{"compound": "amorphous SiO2 with 4.1 OH per nm²", "system": "reaction O-[C3H9Si]* + ZrCl4 → O-ZrCl3* + [C3H9Si]Cl at a full inhibitor layer of (dimethylamino)trimethylsilane (bound by SiMe3(NMe2) + H* → SiC3H9* + C2H7N; 2.8 per nm²), 1.45 nm² cell", "method": "rev-vdW-DF2//r2SCAN+rVV10", "remark": "not checked against measurements; one patch of a glass that a learned potential made; the slab has a lower form", "transition-state energy (relative to the separated reactants) [eV]": 1.26, "activation barrier (from the adsorbed state) [eV]": 1.68, "reaction energy (from the separated reactants to the adsorbed products) [eV]": -0.36, "reaction energy (from the separated reactants to the separated products) [eV]": -0.10}
{"compound": "a-HfO2 with an OH site density of 6.7 sites/nm²", "system": "reaction O-H* + Hf(OtBu)4 → O-Hf(OtBu)3* + tBuOH (Hf(OtBu)4 = tetrakis(tert-butoxo)hafnium) at a full inhibitor layer of butanethiol (bound by BuSH + OH* → C4H9S* + H2O; 3.3 per nm²), less one molecule per cell,, 1.19 nm² supercell", "method": "rev-vdW-DF2//r2SCAN+rVV10", "remark": "not checked against measurements; an unconfirmed saddle; one patch of a glass that a learned potential made", "transition-state energy (relative to the separated reactants) [eV]": -0.34, "shift of the transition-state energy by the inhibitor (inhibited less uninhibited surface, each at its best site) [eV]": 1.16}
{"compound": "vitreous Al2O3", "system": "reaction Al-O + H2 → Al-H + H-O of one molecule with one Al-O bond, for one representative 1.78 Å Al–O bond, attacked Al coordinated by 5 O, leaving O by 3 Al, at 129° and 136° to the breaking bond", "method": "r2SCAN+rVV10", "remark": "barely checked against measurements; a learned potential made the glass; other bonds change too; probably about 0.2 eV too low, to judge by coupled cluster on molecules; the search is unsure in glasses with a metal; the attacked bond doesn't fully break; a higher saddle may lie on the way", "transition-state energy (relative to the free gas and the empty glass) [eV]": 2.93, "activation barrier (from the molecule's lowest state beside the bond) [eV]": 2.66}
{"compound": "porous OSG low-k dielectric (SiCOH) with Si:CH3 = 3:2 (represented by Si27C18O45H54)", "system": "reaction Si-CH3 + HF → Si-F + CH4 of one molecule with one Si-CH3 bond, min. found across such bonds", "method": "PBE0-D3(BJ) on r2SCAN+rVV10 geometries", "remark": "barely checked against measurements; the glass is a bond-switching model; probably about 0.2 eV too low, to judge by coupled cluster on molecules", "transition-state energy (relative to the free gas and the empty glass) [eV]": 1.46}
{"compound": "a-Si3N4 with 4.3 NH2/nm² and 4.3 NH/nm²", "system": "reaction N-H* + Ru(tmm)(CO)3 → N-Ru(CO)3(tmm·H)* (Ru(tmm)(CO)3 = tricarbonyl(trimethylenemethane)ruthenium) at a full inhibitor layer of butylamine (bound by BuNH2 → C4H11N*; 1.7 per nm²), less one molecule per cell,, 1.16 nm² supercell", "method": "ωB97M-V//r2SCAN+rVV10", "remark": "not checked against measurements; a lower path may exist; from a constrained structure, not a true saddle; its edge-sharing tetrahedra may be unusually reactive; one patch of a glass that a learned potential made; the slab has a lower form; the true top may be higher", "transition-state energy (relative to the separated reactants) [eV]": 0.42, "activation barrier (from the adsorbed state) [eV]": 1.23, "shift of the transition-state energy by the inhibitor (inhibited less uninhibited surface, each at its best site) [eV]": -0.13}
{"compound": "amorphous MoO3 with 4.1 OH per nm² (a model of molybdenum's native oxide)", "system": "reaction O-[C3H9Si]* + MoO2Cl2 → O-MoOCl2(O[C3H9Si])* at a full inhibitor layer of (dimethylamino)trimethylsilane (bound by SiMe3(NMe2) + H* → SiC3H9* + C2H7N; 2.7 per nm²), 1.46 nm² cell", "method": "ωB97M-V//r2SCAN+rVV10", "remark": "not checked against measurements; from a constrained structure, not a true saddle; one patch of a glass that a learned potential made", "transition-state energy (relative to the separated reactants) [eV]": 0.52, "activation barrier (from the adsorbed state) [eV]": 0.98}
{"compound": "bare W(110)", "system": "reaction Ru(EtCp)2 → C14H17Ru* + H* (by C-H scission; Ru(EtCp)2 = bis(ethylcyclopentadienyl)ruthenium) at a full inhibitor layer of (dimethylamino)trimethylsilane (bound by SiMe3(NMe2) → SiC5H14N* + ½ H2; 2.0 per nm²), 1.48 nm² cell", "method": "rev-vdW-DF2//r2SCAN+rVV10", "remark": "not checked against measurements; the inhibitors move aside, over an unknown barrier", "transition-state energy (relative to the separated reactants) [eV]": 1.06, "activation barrier (from the adsorbed state) [eV]": 1.64, "shift of the transition-state energy by the inhibitor (inhibited less uninhibited surface, each at its best site) [eV]": 4.51, "reaction energy (from the separated reactants to the adsorbed products) [eV]": -0.40}
{"compound": "clean Mo(110)", "system": "reaction [C2H5S]* + MoO2Cl2 → Cl* + [C2H5S]MoO2Cl* at a full inhibitor layer of ethanethiol (bound by EtSH → C2H5S* + ½ H2; 5.9 per nm²), 1.54 nm² supercell", "method": "r2SCAN+rVV10", "remark": "not checked against measurements; from a constrained structure, not a true saddle; its electronic state is in doubt; the top may be a constrained point on the way into the layer", "transition-state energy (relative to the separated reactants) [eV]": 0.14}
{"compound": "clean (100) surface of TiN", "system": "reaction MoOF4 → MoOF3* + F* at a full inhibitor layer of butanethiol (bound by BuSH → C4H9S* + ½ H2; 5.6 per nm²), less one molecule per cell,, 1.78 nm² supercell", "method": "optB88-vdW//r2SCAN+rVV10", "remark": "not checked against measurements; from a constrained structure, not a true saddle; the inhibitors move aside, over an unknown barrier; the reference layer relaxed to a lower form; the top may be a constrained point on the way into the layer", "transition-state energy (relative to the separated reactants) [eV]": -0.83, "shift of the transition-state energy by the inhibitor (inhibited less uninhibited surface, each at its best site) [eV]": 2.72}
{"compound": "bare Ru(0001)", "system": "reaction [C4H7O2]* + Hf(NMe2)4 → NMe2* + [C4H7O2]Hf(NMe2)3* (Hf(NMe2)4 = tetrakis(dimethylamido)hafnium) at a full inhibitor layer of butanoic acid (bound by nPrCOOH → C4H7O2* + ½ H2; 6.3 per nm²), 1.57 nm² cell", "method": "optB88-vdW//r2SCAN+rVV10", "remark": "not checked against measurements; a surface atom is drawn up, over an unknown barrier; from a constrained structure, not a true saddle; its electronic state is in doubt", "transition-state energy (relative to the separated reactants) [eV]": 8.14, "activation barrier (from the adsorbed state) [eV]": 8.90}
{"compound": "a-TiO2 with an OH site density of 4.1 sites/nm²", "system": "reaction [C4H9S]* + Ru(tmm)(CO)3 → [C4H9S]Ru(tmm)(CO)2* + CO (Ru(tmm)(CO)3 = tricarbonyl(trimethylenemethane)ruthenium) at a full inhibitor layer of butanethiol (bound by BuSH + OH* → C4H9S* + H2O; 2.7 per nm²), 1.46 nm² supercell", "method": "optB88-vdW//r2SCAN+rVV10", "remark": "not checked against measurements; from a constrained structure, not a true saddle; one patch of a glass that a learned potential made", "transition-state energy (relative to the separated reactants) [eV]": 0.50, "activation barrier (from the adsorbed state) [eV]": 1.45}
{"compound": "phosphosilicate glass with one P to eight Si (modelled as Si32P4O74)", "system": "reaction P-O + H2O → P-OH + H-O of one molecule with one P-O bond, at one 1.58 Å bond picked for a low transition state and for a low product, with the attacked P bonded to 4 O, and the leaving O to 1 P and 1 Si at an angle of 147° to the bond", "method": "r2SCAN on r2SCAN+rVV10 geometries", "remark": "barely checked against measurements; the glass is a bond-switching model; probably about 0.2 eV too low, to judge by coupled cluster on molecules; the highest of 2 saddles; the H passes by way of another atom; a higher saddle may lie on the way", "transition-state energy (relative to the free gas and the empty glass) [eV]": 0.90, "activation barrier (from the molecule's lowest state beside the bond) [eV]": 1.28}